compound  space group  case  theory  remark  result
monoclinic tantalum iridium oxide (TaIrO4)  P2_1/c, No. 14  -  r2SCAN  -  theoretical smallest valence-to-conduction band gap at the same k-point 1.076 eV
SnSi2O6  C2  +1.2% biaxial strain in the (100) plane  revPBE+D3(BJ)  -  hole effective mass (harmonic mean over directions) 2.955 m0; strain energy per atom 0.790 meV per atom; mean in-plane normal stress in the tension-positive convention 0.840 GPa
tetragonal magnesium copper oxide (Mg2Cu3O5)  I-4m2, No. 119  -  MACE-MPA-0 (machine-learned potential)  without LO-TO splitting  top zone-centre optical mode 507 cm-1
Li2CdSb  Fm-3m  -  PBEsol  without LO-TO splitting  top zone-centre optical mode 293 cm-1